| Compound | Symmetry | Method | Result |
|---|---|---|---|
| Co2HfAl | Fm-3m | r2SCAN | theoretical density 9.83 g/cm3; formation energy with respect to competing phases -82 meV per atom; cohesive energy 5.42 eV atom⁻¹; DOS at E_F 0.23 per eV per atom |
| AgPS3 | C2/m, no. 12 | r²SCAN+rVV10 | theoretical density 3.72 g/cm3; formation energy with respect to competing phases -1 meV per atom; cohesive energy 3.43 eV atom⁻¹ |
| RbMgAs | P4/nmm, no. 129 | r2SCAN | theoretical density 3.56 g/cm3; formation energy with respect to competing phases -116 meV per atom; cohesive energy 2.60 eV atom⁻¹ |
| K4CdAs2 | R-3m, no. 166 | r²SCAN+rVV10 | theoretical density 2.64 g/cm3; formation energy with respect to competing phases -27 meV per atom; cohesive energy 2.12 eV atom⁻¹ |